Calculated properties

Within r2SCAN meta-GGA, the point defect Ni_Ru in tetragonal Ca2RuIr3Si4 (P-4m2) (1 in 4) is found to have a lattice constant a of 4.114 Å, a c of 9.846 Å, an average of the 4 shortest interatomic distances from the doping site of 2.399 Å and a ΔV/V (per-atom volumes) of -0.584 %.